Crystal & Symmetry & Method & Result & measured \\
\hline
zinc-blende GaBi & - & Meep, on r2SCAN+rVV10 & wire-grid polarization extinction ratio (PER) at 365 nm 49.9 dB; TM transmittance of the wire grid at 365 nm 59 % & - \\
scheelite SrWO$_4$ & I4$_1$/a & r2SCANh & theoretical smallest direct gap 5.90 eV; density 6.36 g/cm³; formation energy ΔE$_{cp}$ relative to the most competing phases -123 meV atom⁻¹ & density 6.35 g/cm³ (scheelite, calculated from X-ray cell) \\
LiPd$_7$ & Fm$\bar{3}$m & r2SCAN meta-GGA & heat of formation -0.16 eV per atom & - \\
BaZnOTe & P6$_3$mc & r2SCAN meta-GGA & κ$_L$ along a at 300 K (BTE, r2SCAN) 5.35 W/(m K); lattice thermal conductivity along the b axis at 300 K (BTE, r2SCAN) 5.35 W/(m K); lattice thermal conductivity κ$_L$ in the c direction at 300 K from the phonon BTE with the r2SCAN functional 2.25 W/(m K); cutoff MFP giving half of the total lattice thermal conductivity at 300 K by the BTE with the r2SCAN meta-GGA 27.6 nm; lattice contribution to the thermal conductivity at 300 K (directional average, single isotope per element, r2SCAN + BTE) 4.37 W/(m K); four-phonon scattering fraction for heat-carrying modes at 300 K from the Boltzmann transport equation with r2SCAN 9.1 % & - \\